Computed values

chalcopyrite ZnGeAs2 by DFT (r2SCAN) -> bulk modulus 70 GPa
WReO5(OH) [Pm] by DFT (r2SCAN) -> bulk modulus 135 GPa
Ti5GeTe2 [I4/mcm] by DFT (r2SCAN) -> bulk modulus 128 GPa
YBi2O4Cl [P4/mmm] by r²SCAN+rVV10 -> bulk modulus 83 GPa
MgScS2 [I4_1/amd], treated as non-magnetic by DFT (r2SCAN) -> bulk modulus 91 GPa
ZnNi3O4 [Pm-3m] by DFT (r2SCAN) -> bulk modulus 211 GPa
PbO2 [R-3m] by r²SCAN+rVV10 -> bulk modulus 85 GPa [lab value: PbO2 (P42/mnm): bulk modulus 170 GPa]
LiAgIn2Po4 [Pc] by r²SCAN+rVV10 -> bulk modulus 29 GPa